First-principles data

* trigonal Nb2Pt3S8Se2 in P-3m1, neutral vacant selenium site, 45 atoms/cell: r2SCAN+D3(BJ) (remark: doubtful: the cells may differ in a second way, such as a distortion that only some of them made, so their differences needn't come from the stated change) density of states within about 0.4 eV of the Fermi level 0.292 states/eV per atom
* fergusonite LuNbO4 in C2/c, Ag substituting for Nb, 1 in 4: N12 computed widest gap near the Fermi level 2.433 eV, computed gap between filled and empty levels 0.704 eV
* monoclinic HfGaF5 in C2/c, tantalum substituting for hafnium, 1 of 4 replaced: HSE computed gap between filled and empty levels 2.677 eV, net spin moment of the cell 1 μB
* trigonal GeSb4STe6 in P-3m1, mercury substituting for antimony (next to 6 Te), 1 of 16 replaced: DFT-LDA computed widest gap near the Fermi level 0.335 eV, computed gap between filled and empty levels 0.000 eV
* cubic HfPd3 in Pm-3m, titanium substituting for hafnium, 1 of 8 replaced: PBEsol+SOC (remark: doubtful) net spin moment of the cell 0.803 μB, largest spin moment on one atom 0.557 μB
* monoclinic Zr3S2Se3Te in Cm, nanosheet, 2-layer stack: r²SCAN electron affinity 5.15 eV
* orthorhombic Fr2ZnCdAs2 in Amm2: PET-MAD-S 1.6 (machine-learned potential) volume 34.3 Å³ per atom
* LuOBr, Te substituting for Br in a sheet, 12.5% Te: r²SCAN (remark: doubtful) work function 5.97 eV
* orthorhombic InGa4P4Sb(100) in Imm2, film thickness 4.0 Å: HISS ionization potential 6.11 eV
* monoclinic PdTeO3 in P21/m, nanosheet, thickness 1 layer: r2SCAN+rVV10 mean electron effective mass 1.33 electron masses
* rhombohedral RbCrSe2 in R3m: PET-OMat-S (machine-learned potential) shear modulus (Hill average) 25.12 GPa, Young's modulus (Hill average) 62.94 GPa, Poisson's ratio (Hill average) 0.253, longitudinal speed of sound in a polycrystal 3.961 km/s, transverse speed of sound in a polycrystal 2.278 km/s, elastic Debye temperature 256.5 K
* tetragonal AgAl3In2Se8 in P-4: GGA-PBEsol formation energy -0.62 eV per atom